r2SCAN+rVV10 run on C14H12O5S in P-1, #2 finished: bulk over shear modulus = 2.80, longitudinal sound speed = 3.27 km/s, transverse sound speed = 1.61 km/s, mean sound speed = 1.81 km/s, Debye temperature = 251 K, minimum lattice thermal conductivity = 0.79 W/(m K)
DFT-r2SCAN run on BaCaO2 in Pnma finished: bulk over shear modulus = 2.15, longitudinal sound speed = 5.23 km/s, transverse sound speed = 2.80 km/s, mean sound speed = 3.13 km/s, Debye temperature = 358 K, minimum lattice thermal conductivity = 0.89 W/(m K)